Computed values

crystal; functional; remark; ΔE of reaction with adsorbates at infinite separation [eV]
decomposition of surface-bound CH₃F to CH₃* and F* on Ru/Si-terminated CsCl-type RuSi (110); RPBE//rev-vdW-DF2; not checked against measurements; -0.93